DFT results

At the LDA level, Ru2Ir9Co (space group P4/mmm) (at a pressure of 4.5 GPa) shows a density of states within about 0.4 eV of the Fermi level of 1.004 states/eV per atom and a largest spin moment on one atom of 0.001 μB. At the HSEsol+SOC level, Y4CoRhPd (space group P2/m) shows a density of states within about 0.4 eV of the Fermi level of 0.413 states/eV per atom. According to r2SCAN+rVV10, Ni6TeSe7 (space group Cm) has a density of states within about 0.4 eV of the Fermi level of 0.448 states/eV per atom. According to optB88-vdW+SOC, Ta3As2 (space group P4/m) (with the lattice vectors of V3As2) has a density of states within about 0.4 eV of the Fermi level of 0.439 states/eV per atom. At the GGA-PBEsol level, Cr3NiP4 (space group P-1) (remark: not the ground state) shows a density of states within about 0.4 eV of the Fermi level of 0.727 states/eV per atom, a spin polarisation near the Fermi level of -0.89 %, a largest spin moment on one atom of 1.281 μB and an energy relative to the Pm order of 26.02 meV/atom. At the rVV10 level, V2TiWS8 (space group Pmm2) shows a density of states within about 0.4 eV of the Fermi level of 0.503 states/eV per atom, a spin polarisation near the Fermi level of 22.45 %, a shear modulus (Hill average) of 25.92 GPa, a Young's modulus (Hill average) of 66.68 GPa, a largest spin moment on one atom of 0.775 μB and a Poisson's ratio (Hill average) of 0.286. According to optB86b-vdW, U2Ni3Al (space group P63/mmc) has a density of states within about 0.4 eV of the Fermi level of 1.760 states/eV per atom, a spin polarisation near the Fermi level of 17.56 % and a largest spin moment on one atom of 0.985 μB. At the HSE06+D3(BJ) level, MoNbS4 (space group Pmma) shows a density of states within about 0.4 eV of the Fermi level of 0.327 states/eV per atom.